(010) orthorhombic SrNi2ZnF8 surface [#65], 10.5 Å film by PBEsol+DMFT => largest long-lived d-shell local moment in the paramagnetic state 1.940 μB, largest instantaneous d-shell moment m_inst 1.956 μB
cubic Fe13Sn3 [#221] by PBEsol+DMFT => largest long-lived d-shell local moment in the paramagnetic state 2.531 μB, largest instantaneous d-shell moment m_inst 2.716 μB
MgH6Cu3O6Cl2 [P-3m1], neutral Mg-on-Cu antisite, 36-atom cell by PBEsol+DMFT => largest long-lived d-shell local moment in the paramagnetic state 0.891 μB, largest instantaneous d-shell moment m_inst 0.952 μB
cubic MgIrRhAl [#216] by PBEsol+DMFT => largest long-lived d-shell local moment in the paramagnetic state 0.044 μB, largest instantaneous d-shell moment m_inst 1.077 μB, m*/m_band 1.038
tetragonal Ti3Ag4 [#139] by PBEsol+DMFT => largest long-lived d-shell local moment in the paramagnetic state 0.653 μB, largest instantaneous d-shell moment m_inst 1.791 μB, m*/m_band 1.560
rhombohedral Mg2Ti3AlS8 [#166], Ag-for-Mg substitution (Ag_Mg), 1 in 4 by PBEsol+DMFT => largest long-lived d-shell local moment in the paramagnetic state 0.651 μB, largest instantaneous d-shell moment m_inst 1.529 μB
FePt4Ni7 [P-1] by PBEsol+DMFT => largest long-lived d-shell local moment in the paramagnetic state 2.714 μB, largest instantaneous d-shell moment m_inst 2.906 μB
(110) tetragonal FePt4Pd4 surface [#139], 11.6 Å film by PBEsol+DMFT => largest long-lived d-shell local moment in the paramagnetic state 2.957 μB, largest instantaneous d-shell moment m_inst 3.083 μB
hexagonal tricobalt nitride, As-for-N substitution (As_N), 25% As by PBEsol+DMFT => largest long-lived d-shell local moment in the paramagnetic state 0.821 μB, largest instantaneous d-shell moment m_inst 1.628 μB
trigonal MoRu6Co3 [#156] by PBEsol+DMFT => largest long-lived d-shell local moment in the paramagnetic state 0.706 μB, largest instantaneous d-shell moment m_inst 1.757 μB
Hf2MnIr2PtAl2 [P-4m2] by PBEsol+DMFT => largest long-lived d-shell local moment in the paramagnetic state 0.217 μB, largest instantaneous d-shell moment m_inst 1.763 μB, m*/m_band 1.089
Ti2RuFe2IrGa2 [P-4m2] by PBEsol+DMFT => largest long-lived d-shell local moment in the paramagnetic state 0.503 μB, largest instantaneous d-shell moment m_inst 1.773 μB, m*/m_band 1.462
tetragonal ZrNi2 [#139] by PBEsol+DMFT => largest long-lived d-shell local moment in the paramagnetic state 0.071 μB, largest instantaneous d-shell moment m_inst 1.014 μB, m*/m_band 1.274
rhombohedral Mn2Ni3Ge [#166], Al-for-Ge substitution (Al_Ge), 1 in 4 by PBEsol+DMFT => largest long-lived d-shell local moment in the paramagnetic state 3.724 μB, largest instantaneous d-shell moment m_inst 3.845 μB
TaRh, (001) film, about 11 Å thick ({0001} on the underlying hexagonal axes), with Ir for the outermost Rh by PBEsol+DMFT => largest long-lived d-shell local moment in the paramagnetic state 0.052 μB, largest instantaneous d-shell moment m_inst 1.262 μB, m*/m_band 1.017
orthorhombic TiHf2NbO8 [#65] by PBEsol+DMFT => largest long-lived d-shell local moment in the paramagnetic state 0.945 μB, largest instantaneous d-shell moment m_inst 1.351 μB
trigonal Nb2SiSTe [#156] by PBEsol+DMFT => largest long-lived d-shell local moment in the paramagnetic state 0.095 μB, largest instantaneous d-shell moment m_inst 1.725 μB, m*/m_band 1.084
L12 Ni3Fe by PBEsol+DMFT => largest long-lived d-shell local moment in the paramagnetic state 2.527 μB, largest instantaneous d-shell moment m_inst 2.750 μB
trigonal PtPd2Te6 [#164], S-for-Te substitution (S_Te) (site 2 of 3), 1 in 24 by PBEsol+DMFT => largest long-lived d-shell local moment in the paramagnetic state 0.044 μB, largest instantaneous d-shell moment m_inst 0.837 μB
(0001) rhombohedral NiAl6 surface [#148], 11.2 Å film by PBEsol+DMFT => largest long-lived d-shell local moment in the paramagnetic state 0.037 μB, largest instantaneous d-shell moment m_inst 0.983 μB, m*/m_band 1.053
B2 ZrCo [Pm-3m], neutral Zr-on-Co antisite, 32-atom cell by PBEsol+DMFT (remark: not the ground state) => largest long-lived d-shell local moment in the paramagnetic state 0.646 μB, largest instantaneous d-shell moment m_inst 1.536 μB
monoclinic potassium dithiomolybdate [#15], neutral vacant O site (Va_O), 28-atom cell by PBEsol+DMFT => largest long-lived d-shell local moment in the paramagnetic state 0.000 μB, largest instantaneous d-shell moment m_inst 1.669 μB
orthorhombic Fe4GaAl3 [#47] by PBEsol+DMFT => largest long-lived d-shell local moment in the paramagnetic state 0.745 μB, largest instantaneous d-shell moment m_inst 1.800 μB
wolframite-type nickel molybdate, Cu-for-Ni substitution (Cu_Ni), 1 in 4 by PBEsol+DMFT (remark: not the ground state) => largest long-lived d-shell local moment in the paramagnetic state 1.811 μB, largest instantaneous d-shell moment m_inst 1.869 μB